| Crystal | Case | Method | Remark | E_bind (>0 if bound) with respect to 2 separate H_i at 2.1 Å inside a-Al2O3, EF at the a-Al2O3 conduction-band minimum [eV] |
|---|---|---|---|---|
| an O vacancy with added 2 H near the interface of amorphous Al2O3 on amorphous SiO2 | 1.2 Å into the amorphous Al2O3 from interface 1 | HSE06 | one site in one model; the defect moves or rebonds away from this site; a nearby site is lower; a lower state of another sort isn't counted; not checked against measurements | -1.59 |